DFT results

Compound, Space group, Functional, Electronic density of states near the Fermi level (within about 0.2 eV) [states/eV per atom]
Pb3C, Cmme, optB88-vdW, 0.432
211 MAX phase V₂AlC, -, SCAN, 0.540